First-principles data

Calculations on germanium-alloyed rutile TiO2 containing 1 Ge in place of Ti per 8 formula units (monodomain P1 film, (101) orientation, epitaxially clamped to MoO2, axes of the rutile aristotype, constant-strain response at 0 K) with GGA-PBEsol (remark: the same calculation in r2SCAN+rVV10 missed its lab check; the cell is polar, so this may be a frozen ferroelectric's response; undoped rutile TiO2 comes out much too soft) yield a permittivity between fields of ±1 MV/cm (normal to the film) of 93.7, a polarization induced by 1 MV/cm (normal to the film, in the stiffer sense) of 8.17 μC/cm² and an energy density stored at 1 MV/cm (normal to the film, in the stiffer sense) of 4.05 J/cm³.
Calculations on anatase TiO2 with 1 Al for Ti and 1 Sb for Ti in 8 formula units (lowest arrangement found, stress-free, space group P-42m, the ideal anatase cell's axes a ≤ b, single domain at 0 K and fixed strain) with GGA-PBEsol (remark: the same calculation in r2SCAN+rVV10 missed its lab check) yield a permittivity between fields of ±1 MV/cm (along b) of 40.0, a polarization induced by 1 MV/cm (along b) of 3.45 μC/cm² and an energy density stored at 1 MV/cm (along b) of 1.72 J/cm³.
Calculations on rutile TiO2 with 2 Al for Ti and 2 Cl for O in 8 formula units (lowest arrangement found, stress-free, space group Cm, the ideal rutile cell's axes a ≤ b, single domain at 0 K and fixed strain) with r2SCAN+rVV10 with PBEsol's Born charges and ε∞ (remark: this method missed its lab check; the cell is polar, so this may be a frozen ferroelectric's response; undoped rutile TiO2 comes out much too soft) yield a permittivity between fields of ±1 MV/cm (along c) of 42.7, a polarization induced by 1 MV/cm (along c, in the stiffer sense) of 3.68 μC/cm², an energy density stored at 1 MV/cm (along c, in the stiffer sense) of 1.83 J/cm³, a polarization induced by 1 MV/cm (along c, in the softer sense) of 3.71 μC/cm² and an energy density stored at 1 MV/cm (along c, in the softer sense) of 1.84 J/cm³.
With GGA-PBEsol, we obtain for the 8-formula-unit CaTiO3 perovskite supercell with 1 Ge substituted for Ti (monodomain P-1 crystal, stress-free lattice, a ≤ b ≤ c in the pseudocubic frame, fixed-strain values at 0 K) (remark: the same calculation in r2SCAN+rVV10 missed its lab check; r2SCAN+rVV10 overestimates undoped CaTiO3's permittivity) a permittivity between fields of ±1 MV/cm (along c) of 148, a polarization induced by 1 MV/cm (along c) of 13.05 μC/cm² and an energy density stored at 1 MV/cm (along c) of 4.85 J/cm³.
With GGA-PBEsol, we obtain for RP-phase Ba2TiO4 (stress-free, space group Cmcm, the ideal Ruddlesden-Popper cell's axes a ≤ b, single domain at 0 K and fixed strain) (remark: the same calculation in r2SCAN+rVV10 missed its lab check; functionals give different space groups) a permittivity between fields of ±1 MV/cm (along b) of 165, a polarization induced by 1 MV/cm (along b) of 14.48 μC/cm² and an energy density stored at 1 MV/cm (along b) of 2.84 J/cm³.
With DFT-LDA, we obtain for (Sc, H) co-doped anatase TiO2 (2 Sc_Ti + 2 H_i in 8 f.u.) (most stable configuration found, cell and ions fully relaxed, P-1 symmetry, ideal anatase axes (a ≤ b), single-domain response at fixed strain, T = 0 K) (remark: the same calculation in r2SCAN+rVV10 missed its lab check) a permittivity between fields of ±1 MV/cm (along a) of 39.3, a polarization induced by 1 MV/cm (along a) of 3.39 μC/cm² and an energy density stored at 1 MV/cm (along a) of 1.68 J/cm³.
With GGA-PBEsol, we obtain for TiO2 in the rutile structure ((101) film at -3% biaxial strain, space group P21/c, the ideal rutile cell's axes, single domain at 0 K and fixed strain) (remark: the same calculation in r2SCAN+rVV10 missed its lab check; undoped rutile TiO2 comes out much too soft) a permittivity between fields of ±1 MV/cm (normal to the film) of 308, a polarization induced by 1 MV/cm (normal to the film) of 27.19 μC/cm² and an energy density stored at 1 MV/cm (normal to the film) of 10.66 J/cm³.
Calculations on perovskite SrHfO3 with 1 Hf for Sr and 1 Sr vacancy in 8 formula units (lowest arrangement found, stress-free, space group Pmm2, pseudocubic axes a ≤ b ≤ c, single domain at 0 K and fixed strain) with r2SCAN+rVV10 with PBEsol's Born charges and ε∞ (remark: not checked against measurements) yield a permittivity between fields of ±1 MV/cm (along a) of 30.0, a polarization induced by 1 MV/cm (along a) of 2.57 μC/cm² and an energy density stored at 1 MV/cm (along a) of 1.28 J/cm³.
With DFT-LDA, we obtain for Al-doped rutile TiO2 with 2 Al replacing Ti and 1 O vacancy per 16 formula units (lowest arrangement found, (001) film at 0% biaxial strain, space group Fmm2, the ideal rutile cell's axes a ≤ b, single domain at 0 K and fixed strain) (remark: the same calculation in r2SCAN+rVV10 missed its lab check; functionals disagree on whether it's polar; the cell is polar, so this may be a frozen ferroelectric's response; undoped rutile TiO2 comes out much too soft) a permittivity between fields of ±1 MV/cm (normal to the film) of 206, a polarization induced by 1 MV/cm (normal to the film) of 18.14 μC/cm² and an energy density stored at 1 MV/cm (normal to the film) of 6.91 J/cm³.
With GGA-PBEsol, we obtain for the 4-formula-unit SrTiO3 perovskite supercell with 1 Ba substituted for Sr ((111) film at -2% biaxial strain, space group Pm, pseudocubic axes a ≤ b ≤ c, single domain at 0 K and fixed strain) (remark: the same calculation in r2SCAN+rVV10 missed its lab check; functionals disagree on how polar it is; for one orientation of the dopants; seems to include a switch that may be irreversible; the cell is polar, so this may be a frozen ferroelectric's response; omits the quantum motion that keeps real SrTiO3 non-polar) a permittivity between fields of ±1 MV/cm (normal to the film) of 330, a polarization induced by 1 MV/cm (normal to the film, in the stiffer sense) of 11.61 μC/cm² and an energy density stored at 1 MV/cm (normal to the film, in the stiffer sense) of 4.91 J/cm³.
With GGA-PBEsol, we obtain for the 8-formula-unit SrTiO3 perovskite supercell with 4 Ba substituted for Sr (one quasi-random cell, (001) film at 0% biaxial strain, space group Cc, pseudocubic axes a ≤ b, single domain at 0 K and fixed strain) (remark: the same calculation in r2SCAN+rVV10 missed its lab check; for one orientation of the dopants; seems to include a switch that may be irreversible; the cell is polar, so this may be a frozen ferroelectric's response; omits the quantum motion that keeps real SrTiO3 non-polar) a permittivity between fields of ±1 MV/cm (normal to the film) of 282, a polarization induced by 1 MV/cm (normal to the film, in the stiffer sense) of 6.68 μC/cm² and an energy density stored at 1 MV/cm (normal to the film, in the stiffer sense) of 2.98 J/cm³.
Calculations on defective anatase TiO2 (16 f.u. cell, 2 O → N, 1 O vacancy) (lowest arrangement found, stress-free, space group Pm, the ideal anatase cell's axes a ≤ b, single domain at 0 K and fixed strain) with DFT-LDA (remark: the same calculation in r2SCAN+rVV10 missed its lab check) yield a permittivity between fields of ±1 MV/cm (along b) of 45.0, a polarization induced by 1 MV/cm (along b, in the stiffer sense) of 3.89 μC/cm², an energy density stored at 1 MV/cm (along b, in the stiffer sense) of 1.94 J/cm³, a polarization induced by 1 MV/cm (along b, in the softer sense) of 3.89 μC/cm² and an energy density stored at 1 MV/cm (along b, in the softer sense) of 1.95 J/cm³.
Calculations on TiO2 in the rutile structure ((100) film strained 25% of the way to the lattice of MoO2, space group Pnnm, the ideal rutile cell's axes, single domain at 0 K and fixed strain) with DFT-LDA (remark: the same calculation in r2SCAN+rVV10 missed its lab check; undoped rutile TiO2 comes out much too soft) yield a permittivity between fields of ±1 MV/cm (normal to the film) of 144, a polarization induced by 1 MV/cm (normal to the film) of 12.69 μC/cm² and an energy density stored at 1 MV/cm (normal to the film) of 6.08 J/cm³.
Calculations on RP-phase Ba3Hf2O7 (stress-free, space group I4/mmm, the ideal Ruddlesden-Popper cell's axes a ≤ b, single domain at 0 K and fixed strain) with DFT-LDA (remark: not checked against measurements) yield a permittivity between fields of ±1 MV/cm (along b) of 39.7, a polarization induced by 1 MV/cm (along b) of 3.43 μC/cm² and an energy density stored at 1 MV/cm (along b) of 1.71 J/cm³.
Calculations on a rutile-based superlattice of TiO2 and SiO2 layered parallel to the (100) plane (2 and 2 cation planes in turn, stress-free, space group Pmn21, the ideal rutile cell's axes, single domain at 0 K and fixed strain) with GGA-PBEsol (remark: the same calculation in r2SCAN+rVV10 missed its lab check; undoped rutile TiO2 comes out much too soft) yield a permittivity between fields of ±1 MV/cm (normal to the layers) of 22.3, a polarization induced by 1 MV/cm (normal to the layers) of 1.89 μC/cm² and an energy density stored at 1 MV/cm (normal to the layers) of 0.95 J/cm³.
Calculations on the 4-formula-unit SrTiO3 perovskite supercell with 3 Ba substituted for Sr (lowest arrangement found, (111) film at -2% biaxial strain, space group Pm, pseudocubic axes a ≤ b ≤ c, single domain at 0 K and fixed strain) with r2SCAN+rVV10 with PBEsol's Born charges and ε∞ (remark: this method missed its lab check; functionals disagree on how polar it is; for one orientation of the dopants; seems to include a switch that may be irreversible; the cell is polar, so this may be a frozen ferroelectric's response; omits the quantum motion that keeps real SrTiO3 non-polar) yield a permittivity between fields of ±1 MV/cm (normal to the film) of 367, a polarization induced by 1 MV/cm (normal to the film, in the stiffer sense) of 5.14 μC/cm² and an energy density stored at 1 MV/cm (normal to the film, in the stiffer sense) of 2.45 J/cm³.
With r2SCAN+rVV10 with PBEsol's Born charges and ε∞, we obtain for TiO2 in the rutile structure ((100) film clamped to the lattice of SnO2, space group Pnn2, the ideal rutile cell's axes, single domain at 0 K and fixed strain) (remark: this method missed its lab check; the cell is polar, so this may be a frozen ferroelectric's response; undoped rutile TiO2 comes out much too soft) a permittivity between fields of ±1 MV/cm (normal to the film) of 52.0, a polarization induced by 1 MV/cm (normal to the film) of 4.51 μC/cm² and an energy density stored at 1 MV/cm (normal to the film) of 2.25 J/cm³.
Calculations on germanium-alloyed rutile TiO2 containing 1 Ge in place of Ti per 8 formula units (monodomain C2/m phase under (001) epitaxial strain of -2%, referred to ideal rutile axes a ≤ b, fixed-strain response at 0 K) with DFT-LDA (remark: the same calculation in r2SCAN+rVV10 missed its lab check; undoped rutile TiO2 comes out much too soft) yield a permittivity between fields of ±1 MV/cm (normal to the film) of 123, a polarization induced by 1 MV/cm (normal to the film) of 10.81 μC/cm² and an energy density stored at 1 MV/cm (normal to the film) of 5.31 J/cm³.
With GGA-PBEsol, we obtain for BaZrO3 (perovskite) ((111)-oriented single-domain P-1 film, misfit strain u_m = -2%, pseudocubic axes ordered a ≤ b ≤ c, 0 K, fixed-strain boundary conditions) (remark: not checked against measurements) a permittivity between fields of ±1 MV/cm (normal to the film) of 48.0, a polarization induced by 1 MV/cm (normal to the film) of 4.16 μC/cm² and an energy density stored at 1 MV/cm (normal to the film) of 2.07 J/cm³.
With GGA-PBEsol, we obtain for perovskite SrTiO3 with 1 Ca for Ti and 1 O vacancy in 4 formula units (lowest arrangement found, stress-free, space group Cm, pseudocubic axes a ≤ b ≤ c, single domain at 0 K and fixed strain) (remark: the same calculation in r2SCAN+rVV10 missed its lab check; the perovskite cell is partly reconstructed; the cell is polar, so this may be a frozen ferroelectric's response; omits the quantum motion that keeps real SrTiO3 non-polar) a permittivity between fields of ±1 MV/cm (along b) of 58.5, a polarization induced by 1 MV/cm (along b, in the stiffer sense) of 4.57 μC/cm², an energy density stored at 1 MV/cm (along b, in the stiffer sense) of 2.16 J/cm³, a polarization induced by 1 MV/cm (along b, in the softer sense) of 5.62 μC/cm² and an energy density stored at 1 MV/cm (along b, in the softer sense) of 2.80 J/cm³.
Calculations on tellurium-alloyed rutile TiO2 containing 1 Te in place of Ti per 16 formula units (stress-free, space group Fmm2, the ideal rutile cell's axes a ≤ b, single domain at 0 K and fixed strain) with DFT-LDA (remark: the same calculation in r2SCAN+rVV10 missed its lab check; functionals disagree on how polar it is; undoped rutile TiO2 comes out much too soft) yield a permittivity between fields of ±1 MV/cm (along c) of 292, a polarization induced by 1 MV/cm (along c) of 25.78 μC/cm² and an energy density stored at 1 MV/cm (along c) of 9.91 J/cm³.
With GGA-PBEsol, we obtain for rutile-phase TiO2 containing 1 Al in place of Ti and 1 F in place of O per 8 formula units (single-domain epitaxial (001) film at 0 K, biaxial strain of -2%, fixed cell, most stable of the arrangements tested, Cm phase, ideal rutile frame with a ≤ b) (remark: the same calculation in r2SCAN+rVV10 missed its lab check; undoped rutile TiO2 comes out much too soft) a permittivity between fields of ±1 MV/cm (normal to the film) of 120, a polarization induced by 1 MV/cm (normal to the film, in the stiffer sense) of 9.84 μC/cm² and an energy density stored at 1 MV/cm (normal to the film, in the stiffer sense) of 4.62 J/cm³.
Calculations on rutile-phase TiO2 containing 1 Sc in place of Ti and 1 F in place of O per 8 formula units (lowest-energy ordering found, stress-free Imm2 structure, ideal rutile setting with a ≤ b, clamped single-domain response at 0 K) with GGA-PBEsol (remark: the same calculation in r2SCAN+rVV10 missed its lab check; undoped rutile TiO2 comes out much too soft) yield a permittivity between fields of ±1 MV/cm (along b) of 115, a polarization induced by 1 MV/cm (along b, in the stiffer sense) of 10.05 μC/cm², an energy density stored at 1 MV/cm (along b, in the stiffer sense) of 4.89 J/cm³, a polarization induced by 1 MV/cm (along b, in the softer sense) of 10.06 μC/cm² and an energy density stored at 1 MV/cm (along b, in the softer sense) of 4.97 J/cm³.
With r2SCAN+rVV10 with PBEsol's Born charges and ε∞, we obtain for rock-salt MgO with 4 Be for Mg in 16 formula units (one quasi-random cell, (001) film clamped to the lattice of TiN, space group P1, pseudocubic axes a ≤ b, single domain at 0 K and fixed strain) (remark: not checked against measurements; r2SCAN+rVV10 misses the rise in permittivity seen in real (Be,Mg)O films) a permittivity between fields of ±1 MV/cm (normal to the film) of 8.88, a polarization induced by 1 MV/cm (normal to the film, in the stiffer sense) of 0.70 μC/cm² and an energy density stored at 1 MV/cm (normal to the film, in the stiffer sense) of 0.34 J/cm³.